Relaxed structures from a DFT study of the reaction Co(CO)3(NO)* → Co(CO)3* + NO* on Al/Co-terminated CoAl(110) precovered with 4.4 H per nm²

They can include metastable forms and reference structures, such as a clean host or a free molecule. Learned potentials proposed many of the starting structures, and made any amorphous part.

A slab (Al32Co32H4), relaxed in rev-vdW-DF2 with the first 32 atoms held:
68
Lattice="9.8332 0 0 -3.2777 9.2708 0 0 0 25" pbc="T T F"
Al 0 0 6
Co 2.458 0 6
Al 4.917 0 6
Co 7.375 0 6
Co -0.819 2.318 6
Al 1.639 2.318 6
Co 4.097 2.318 6
Al 6.555 2.318 6
Al -1.639 4.635 6
Co 0.819 4.635 6
Al 3.278 4.635 6
Co 5.736 4.635 6
Co -2.458 6.953 6
Al 0 6.953 6
Co 2.458 6.953 6
Al 4.917 6.953 6
Co 0.819 1.159 8.007
Al 3.278 1.159 8.007
Co 5.736 1.159 8.007
Al 8.194 1.159 8.007
Al 0 3.477 8.007
Co 2.458 3.477 8.007
Al 4.917 3.477 8.007
Co 7.375 3.477 8.007
Co -0.819 5.794 8.007
Al 1.639 5.794 8.007
Co 4.097 5.794 8.007
Al 6.555 5.794 8.007
Al -1.639 8.112 8.007
Co 0.819 8.112 8.007
Al 3.278 8.112 8.007
Co 5.736 8.112 8.007
Co 2.462 0 10.006
Al 4.91 0.005 10.016
Al 1.63 2.325 10.002
Co 4.099 2.316 10.006
Al 6.549 2.308 9.999
Co 9.003 2.317 10.005
Al -1.63 4.63 10.048
Co 0.818 4.647 10.004
Al 3.282 4.639 10.024
Co 5.744 4.628 10.008
Co -2.449 6.947 10.007
Al 4.925 6.947 9.989
Al 0.005 6.963 9.999
Co 2.457 6.958 10.006
Co 4.091 9.269 10.006
Al 6.553 9.266 10.027
Co 0.821 1.192 11.937
Co 2.429 3.465 11.936
Co 5.738 1.169 12.008
Co 7.315 3.37 11.975
Co -0.748 5.894 11.974
Co 4.152 5.853 11.963
Co 5.698 8.037 11.963
Co 0.803 8.112 12.009
Al 8.238 1.098 12.128
Al 3.248 1.182 12.114
Al -0.033 3.503 12.138
Al 4.854 3.514 12.124
Al 6.632 5.738 12.114
Al 1.709 5.772 12.126
Al 3.266 8.119 12.077
Al -1.694 8.159 12.127
H 1.647 9.266 12.947
H 6.37 2.4 13.001
H 5.09 6.826 12.978
H 0.173 6.885 13.002
